Q: What does hybrid DFT (HSE06) give for Cl on O's site in cubic Y2O3 (Ia-3) (in its lowest form at each charge) (remark: the supercell may bias an open shell's anisotropy; not checked against measurements)?
A: The slope of the formation energy with tensile biaxial strain in the (001) plane (charge -1, Fermi level at the valence band top, minimum over orientations) is -181 meV/%, the slope of the formation energy with tensile biaxial strain in the (001) plane (charge -1, Fermi level at the valence band top, maximum over orientations) is -122 meV/%, the slope of the formation energy with tensile strain under uniaxial stress along [110] (charge -1, Fermi level at the valence band top, minimum over orientations) is -123 meV/% and the slope of the formation energy with tensile strain under uniaxial stress along [110] (charge -1, Fermi level at the valence band top, maximum over orientations) is -22 meV/%.

Q: What does rev-vdW-DF2//r²SCAN+rVV10 give for HfCl4 adsorbed on a full inhibitor layer of HCOOH (bound by HCOOH + NH2* → CHO2* + NH3; 4.3 per nm²) on amorphous Si3N4, surface groups: 4.3 NH2/nm² + 4.3 NH/nm² (lateral cell area: 1.16 nm²) (remark: not checked against measurements; one patch of a glass that a learned potential made; the slab has a lower form)?
A: The molecular adsorption energy (negative if bound) is -1.37 eV.

Q: What does r²SCAN ΔSCF on r²SCAN+rVV10 geometries give for a C atom (in a molecule with no bond to the surface; bonded to H and 2 O) of intact adsorbed HCOOH on a-SiO2 with OH coverage of 4.1 nm⁻² (surface coverage 0.69 nm⁻²) (remark: not checked against measurements; one small patch, and a learned potential made the glass; the surface is metastable, as it has a lower form; less sure, as electrons probably drifted into a level that the hole pulls down)?
A: The core-level C 1s binding-energy shift (relative to C bonded to H and 2 O in gaseous HCOOH) is -0.18 eV and the final-state (screening) part of the C 1s shift (relative to C bonded to H and 2 O in gaseous HCOOH) is -1.12 eV.

Task: estimate the PBE0-D3(BJ)/SMD//B3LYP-D4 with no outer waters result for the aqueous conversion of [W(OH)5(H2O)]⁻ (distorted octahedral, triplet) to [W(OH)5]⁻ (trigonal bipyramidal, triplet) (balanced by liquid water) (remark: not checked against measurements).
Answer: standard Gibbs energy change at 25 °C -10.6 kJ/mol